First-principles data

HSE06 hybrid DFT predicts that $\mathrm{Al_{N}}$ in CuBC$_4$N$_4$ in P-43m, No. 215 (1 of 16 replaced) has a substitutional energy of 4.48 eV.
optB88-vdW predicts that $\mathrm{Va_{Fe}}^{×}$ in Fe$_3$Sn$_7$ in Im-3m, No. 229 (40-atom supercell) has a theoretical energy of the lowest unoccupied state relative to the highest occupied state of 0.000 eV.
HSE06 hybrid DFT gives LaPd$_4$Ge$_2$ in P4$_2$/mnm, No. 136 (remark: doubtful: it includes the strain energy of another functional's geometry) a ΔH$_f$ of -0.88 eV per atom.
DFT-LDA gives a neutral Pd vacancy in RaPdO3 in P63mc (30-atom cell) (remark: doubtful: the moment doesn't fit the electron count, so bands are partly filled on this k-mesh) a total spin magnetic moment of the cell of 3.582 μ_B and a largest atomic spin magnetic moment of 0.422 μ_B.
BEEF-vdW gives $\mathrm{Va_{W}}^{×}$ in WMo$_3$ in Pm-3n, No. 223 (W-rich case, periodic cell with 32 atoms) (remark: doubtful: it includes the strain energy of another functional's geometry) a defect formation energy of 3.00 eV.
optPBE-vdW predicts that WAs2 in C2/m has a DOS near E$_F$ (about ±0.4 eV) of 0.409 states/eV per atom.
DFT (PBEsol) gives $\mathrm{Ta_{Sc}}$ (8-fold site) in YSc$_4$Ir$_5$ in P4/mmm, No. 123 (1 of 16 replaced) a substitutional energy of 1.05 eV.
r²SCAN+rVV10 predicts that $\mathrm{S_{O}}$ (site 2 of 2) in Ca$_3$RuO$_6$ in R-3, No. 148 (1 of 24 replaced) has a total spin magnetic moment of the cell of 8 μ_B and a largest atomic spin magnetic moment of 1.446 μ_B.
HSE06 hybrid DFT gives K$_2$Sn$_4$SeS$_7$ in P1, No. 1 (remark: doubtful: the cells may differ in a second way, such as a distortion that only some of them made, so their differences needn't come from the stated change) an energy of mixing ΔE$_{mix}$ (reference states: KSn$_2$Se$_4$ and KSn$_2$S$_4$, both in space group Cm) of 1.881 meV/atom.
r2SCAN meta-GGA predicts that $\mathrm{As_{P}}^{×}$ in GaAl$_3$PAs$_3$ in Amm2, No. 38 (64-atom supercell) has an average outward movement of the atoms coordinating the defect site of 0.062 Å and a maximum atomic displacement in the host lattice of 0.065 Å.
DFT (PBEsol) gives a (100)-cut slab of BaPt$_4$Si$_4$ (approximately 13 Å thick, indexed in the ordered unit cell, with Cu on the outermost Pt sites) a mean NN distance of 2.470 Å, an out-of-plane distance between the outermost atoms of 11.28 Å and a nearest-neighbour distance from a substitution site to the rest of the slab of 2.279 Å.
HSE06 hybrid DFT predicts that the (0001) surface of Ti2Pt3Zn2 in R-3m (19.9 Å film) has a vacuum work function of 4.42 eV.